Crystal  Symmetry  Case  Functional  Remark  Isotropic ⁷³Ge hyperfine coupling a [MHz]  Axial ⁷³Ge hyperfine coupling b (A∥ = a + 2b) [MHz]
diamond-cubic Ge  Fd-3m  interstitial Ti, at the measured lattice, charge +1, spin 3/2, about Td symmetry, nucleus: Ge with 4 Ge at 2.44 to 2.52 Å and 1 Ti at 2.88 Å, 2.88 Å from the atom with the most spin, mean of 6 alike  HSE  the isotropic part lacks core polarization  0.33  -1.42